Crystal	Space group	System	Method	Remark	Result
2H-WSe2	P63/mmc	interstitial Fe	DD-RSH-CAM	a lower state may be missing; less sure for a partly filled d or f shell; this method missed its lab check	transition level ε(+2/+1) measured from the VBM 0.78 eV; transition level ε(+2/+1) measured down from the CBM 0.73 eV; transition level ε(+1/0) measured from the VBM 1.48 eV; transition level ε(+1/0) measured down from the CBM 0.03 eV
TiNCl2 adsorbed on N/Ti-terminated TiN(100)	-	-	rev-vdW-DF2	-	nearest surface N distance from adsorbate Ti 1.99 angstrom; shortest titanium-titanium bond from adsorbate to surface 2.75 angstrom; nearest surface Ti distance from adsorbate Cl 2.64 angstrom; nearest surface Ti distance from adsorbate N 1.89 angstrom; internal Ti-Cl bond length of the adsorbate 2.35 angstrom; internal Ti-N bond length of the adsorbate 1.72 angstrom
gaseous BH3	-	-	ωB97X-D3(BJ)	-	dipole moment μ 0.00 D
Si(111), with one H on each top Si atom	-	etch step (*Si)3Si• + BCl3(g) → (*Si)3SiCl + BCl2(g) (the dangling bond taking Cl from BCl3), 1.15 nm² cell	r2SCAN+rVV10	its k-points omit Γ, so the gap may be too wide	lowest unoccupied energy level of the slab relative to vacuum after the reaction step and removal of any gaseous product -3.83 eV
gas-phase reaction GeH4 + H2O → GeH3(OH) + H2	-	-	transition-state theory on r2SCAN-D4//PBE0-D3(BJ)	not checked against measurements; the barrier from the reactants' complex may be much higher	log10 of the pseudo-first-order rate coefficient (s⁻¹) at 200 °C under 100 Pa of the co-reactant -15.9; log10 of the pseudo-first-order rate coefficient (s⁻¹) at 300 °C under 100 Pa of the co-reactant -12.4; log10 of the pseudo-first-order rate coefficient (s⁻¹) at 400 °C under 100 Pa of the co-reactant -9.9
OSG network (SiCOH) of composition Si30C10O55H30 with a third as many CH3 groups as silicon atoms	-	one H2O molecule, lowest-energy interstitial site of one cell, centre 2.68 Å from the nearest pristine host atom, shortest contact with the host H···O 2.14 Å	r2SCAN+rVV10	not checked against measurements; the glass is a bond-switching model	solution energy (relative to the free gas, negative if bound) -0.50 eV; ZPE correction to the solution energy 0.07 eV
freestanding (001)-oriented HfO2 thin film 12 cation layers thick, cut from the ferroelectric orthorhombic Pca2_1 phase	-	polar along c, both faces bare and identified by their as-cleaved polarity	r2SCAN+rVV10	not checked against measurements; the film left that phase as it relaxed, and what it became depends on the search; the phase may yet survive in DFT; a lower form may have been missed	mean bond length in cation plane 7 from the P+ surface 2.122 angstrom; mean bond length in cation plane 8 from the P+ surface 2.122 angstrom; mean bond length in cation plane 9 from the P+ surface 2.121 angstrom; mean bond length in cation plane 10 from the P+ surface 2.118 angstrom; mean bond length in cation plane 11 from the P+ surface 2.086 angstrom; mean bond length in cation plane 12 from the P+ surface 2.032 angstrom
gaseous AsH(iPr)	-	name: hydrido(isopropyl)arsenic	binary-encounter-Bethe (BEB) theory on Hartree-Fock orbitals with an ωB97M-V threshold	not checked against measurements	kiz (Maxwellian, Te = 2 eV) 5e-16 m³/s; kiz (Maxwellian, Te = 3 eV) 3.4e-15 m³/s; kiz (Maxwellian, Te = 5 eV) 2e-14 m³/s; kiz (Maxwellian, Te = 10 eV) 9.4e-14 m³/s
gas-phase dissociation BMe(AsH3) → B(AsH3) + CH3	-	-	CCSD(T)//ωB97X-D3(BJ)	not checked against measurements; a ground state's spin is unsure	bond dissociation energy at 0 K 3.71 eV
cubic strontium titanate	-	point defect Si_{Sr}	HSE06 hybrid DFT	the perfect host is probably unstable at 0 K; the host's gap is unsure	transition level ε(+2/0) measured from the VBM 3.25 eV; transition level ε(+2/0) measured down from the CBM 0.08 eV
the reaction WOI* → WO* + I* on W(110)	-	-	harmonic transition-state theory on r2SCAN+rVV10//rev-vdW-DF2	the same calculation in rev-vdW-DF2 missed its lab check on barriers	log10(kf/s⁻¹) at 200 °C 9.5; log10(kf/s⁻¹) at 300 °C 10.0; log10(kf/s⁻¹) at 400 °C 10.4; log10 kb (s⁻¹ per site, unit coverages) at 300 °C 12.4
gas-phase reaction AsMe2(SiMe3) → AsMe2 + SiMe3	-	-	ωB97M(2)//PBE0-D3(BJ)	-	BDE at 298 K 282.6 kJ mol⁻¹
glassy Ga2O3	-	O atom (bonded to 3 Ga; 2.97 Å from the defect) at an O vacancy holding one H (charge -1; as H on metal; the missing O was bonded to 3 Ga; nearest metals Ga at 1.6 Å, Ga at 1.6 Å, Ga at 2.1 Å, Ga at 3.3 Å and Ga at 3.4 Å)	r2SCAN meta-GGA	not checked against measurements; a learned potential made the glass; metals trap two of the electrons, and in HSE06 such forms are almost never as stable as charge +1; without the cell's charged background, about 0.2 eV higher per unit of positive charge; with the core hole its sign may differ	initial-state O 1s core-level binding energy shift relative to the O average in the defect-free film -0.05 eV; O 1s binding energy shift in the initial-state approximation, relative to the same atom without the defect -0.13 eV
zinc-blende indium phosphide	F-43m	point defect Cu_{i}, net charge +1 per defect, number density 1 x 10^20/cm^3, scattering by free charge carriers excluded	r2SCAN + T-matrix and Boltzmann transport	this method missed its lab check on dopants that give free carriers; the defect's scattering is probably a little low; rough, as an atom is too loosely held to be harmonic	average rate of phonon scattering by defects at 0.5 THz from bond-stiffness changes alone 0.0093 ns⁻¹; average rate of phonon scattering by defects at 1 THz from bond-stiffness changes alone 0.39 ns⁻¹; average rate of phonon scattering by defects at 1.5 THz from bond-stiffness changes alone 11 ns⁻¹; average rate of phonon scattering by defects at 2 THz from bond-stiffness changes alone 39 ns⁻¹; average rate of phonon scattering by defects at 3 THz from bond-stiffness changes alone 37 ns⁻¹
gas-phase dissociation IrCp(CO)(OH2) → IrCp(CO) + H2O	-	-	r2SCAN-D4//ωB97X-D3(BJ)	not checked against measurements; a ground state's spin is unsure	bond dissociation energy at 0 K 0.76 eV
B_Al–O_N pair at the 180° (11-20) domain wall in wurtzite AlN	-	armchair inversion domain boundary, charge state +1, defect pair at (0.333, 0.667, 0) and (-0.333, 0.333, 0) in the nonpolar parent cell, wall area 107 Å² per pair	PBEsol on r2SCAN+rVV10 geometries	not checked against measurements; uncorrected for its images' field, which can attract the wall	Eb to the domain wall (positive if attractive) 0.435 eV; magnitude of ΔE between the domains on either side of the wall 0.000 eV
(101) surface of α-cristobalite SiO2 with 4.9 Q³ silanols/nm²	-	band of the C-C stretch of CH bonded to two C (mixed with the skeletal bend at CH bonded to two C; bend of CH bonded to two C; the 4th highest in wavenumber of 4 such; one mode per cell) at the reacting site after the step O-H* + SiPh(OMe)3 → O-SiPh(OMe)2* + MeOH, cell area 1.6 nm²	rev-vdW-DF2	such values missed their lab check in r2SCAN+rVV10; the product may have lower forms	harmonic normal-mode frequency 1023 cm⁻¹
beta-silicon nitride	-	point defect Bi_{Si}, total magnetic moment 1 μB for q = -2 and 0 μB for q = -3	r2SCAN meta-GGA	it has rearranged away from the named sites; this method missed its lab check	transition level ε(-2/-3) measured from the VBM 4.56 eV; transition level ε(-2/-3) measured down from the CBM 0.43 eV
the reaction Mo(NH3)(OH)* → Mo(NH2)(OH)* + H* on Mo/N-terminated β-Mo2N(001)	-	-	RPBE//rev-vdW-DF2	this method puts whole depositions too far uphill; the program warned about an electronic state	ΔE of reaction with adsorbates at infinite separation -0.93 eV
bare (110) face of molybdenum	-	bis(ethylbenzene)molybdenum adsorbed on a full inhibitor layer of acetic acid (bound by AcOH → C2H3O* + O* + ½ H2; 3.9 per nm²), less one molecule per cell,, 1.54 nm² supercell, gas pressure 10 Pa	transition-state theory on r2SCAN+rVV10	not checked against measurements; the adsorbed precursor is ionized, so this holds only at about one per cell; with estimated vibrations	log10 of the equilibrium fractional coverage by the intact molecule at 250 °C, ignoring reactions -0.1
forward reaction of the aqueous equilibrium Si(NH2)3(NHSi(NH2)3) + H2O ⇌ Si(NH2)4 + Si(OH)(NH2)3	-	1 M in pure H2O, no dissociation, no explicit solvent waters	PBE0-D3(BJ)/SMD//B3LYP-D4	checked against only a few measurements	Gibbs free energy change for the reaction at 25 °C -40.4 kJ mol⁻¹
amorphous In-Ga-Zn-O (In:Ga:Zn = 1:1:4)	-	Zn atom (bonded to 4 O at 1.87 to 2.13 Å) (the higher in coupling of 2 such), no defects, quench #2	HSE06 on r2SCAN geometries	such values missed their lab check; a learned potential made the glass; the sign means little, as η is near 1	nuclear quadrupole coupling constant C_Q of ⁶⁷Zn -29.8 MHz
bixbyite In2O3	Ia-3	vanadium (V, which isn't a vacancy) on In's site, on the In site with 6 O neighbours at a mean 2.19 Å, net spin 1 μB at charge +1 and 2 μB at charge 0	HSE06 hybrid DFT	-	transition level ε(+1/0) measured from the VBM 2.31 eV; transition level ε(+1/0) measured down from the CBM 0.30 eV
magnesium-doped HfO2 in the polar Pca2_1 phase, Mg on 3.12% of cation sites with compensating V_O on 1.56% of O sites	-	Hf31MgO63 SQS (one configuration), (111) film, in-plane strain -2% biaxial, single domain, long axis labelled 1, polarization axis labelled 3 with its sense taken from the fluorite parent	DFT-LDA	not checked against measurements	e33 piezoelectric coefficient -1.76 C m⁻²; e31 piezoelectric coefficient -0.90 C m⁻²; e32 piezoelectric coefficient -1.42 C m⁻²; e15 piezoelectric coefficient -0.10 C m⁻²; e24 piezoelectric coefficient 0.72 C m⁻²
gas-phase dissociation OSiMe3 → Si(O)Me2 + CH3	-	parent molecule: trimethylsiloxyl radical	r2SCAN-D4//ωB97X-D3(BJ)	not checked against measurements	bond dissociation energy at 0 K 1.06 eV
gas-phase reaction GeMe3(NHMe) → GeHMe3 + HN=CH2	-	-	r2SCAN-D4//PBE0-D3(BJ)	not checked against measurements	single-step barrier height in enthalpy at 298 K 298.1 kJ mol⁻¹
gas-phase dissociative electron attachment e⁻ + n-C4F9 → C2F5 + C2F4⁻	-	parent molecule: nonafluorobutyl radical	r2SCAN-D4//ωB97X-D3(BJ)	not checked against measurements	thermodynamic threshold energy at 0 K 1.47 eV
ZrO2:Ce (Pca2₁, Ce on 6.25% of cation sites)	-	0% biaxially strained (111) film, disorder represented by a single Zr30Ce2O64 SQS, concerted polarization flip via Pbcm as the oxygens pass between cations from one side of their plane to the other	HSE06 on r2SCAN+rVV10 geometries	-	calculated bandgap (at the transition state) 4.00 eV
SiO2/Si(001) stack (structure 2)	-	O atom (bonded to 2 Si at 1.61 to 1.62 Å with an angle of 133°; 2.2 Å from the defect's centre; 5.2 Å into the amorphous SiO2 from the interface) at an O vacancy (charge 0; 3.9 Å into the amorphous SiO2 from the interface) in a stack	PBEsol ΔSCF on HSE06 geometries	atoms' shifts narrowly missed their lab check; one small model of the interface	O 1s core-level shift with respect to the mean binding energy in the interior of a-SiO2 without the defect -0.24 eV; O 1s ΔBE (initial-state part, ref. mean BE inside a-SiO2 without the defect) -0.18 eV; final-state term in ΔEB(O 1s), taking the interior mean of the defect-free amorphous SiO2 as zero -0.06 eV
2H-aluminum nitride	-	point defect Ir_{Al}, using elemental reference phases for the atomic chemical potentials	r2SCAN with HSE06 band edges	not checked against measurements	defect formation energy E^f for a mid-gap Fermi level 7.80 eV; energetically most favorable charge state, Fermi level halfway between VBM and CBM 0.00 e
the aqueous conversion of [Hf(NCS)(OH)3(H2O)2] (distorted octahedral, singlet, ligand bound by 1 N) to [Hf(NCS)(OH)3(H2O)3] (pentagonal bipyramidal, singlet, ligand bound by 1 N)	-	balanced by liquid water; ligand, in any protonation state: thiocyanate	LC-ωPBE-D3(BJ)/SMD//B3LYP-D4 with no outer waters	not checked against measurements	standard-state Gibbs free energy change (25 °C) 34.4 kJ mol⁻¹
reaction CH3NH2* → CH3NH* + H* on Si-terminated ZrSi2(021) (axes c < a < b)	-	-	harmonic transition-state theory on optB88-vdW//rev-vdW-DF2	the same calculation in rev-vdW-DF2 missed its lab check on barriers	log10(kf/s⁻¹) at 200 °C 6.1; log10(kf/s⁻¹) at 300 °C 7.3; log10(kf/s⁻¹) at 400 °C 8.1; log10 kb (s⁻¹ per site, unit coverages) at 300 °C -3.0; log10 of the reactive sticking coefficient at 300 °C -0.7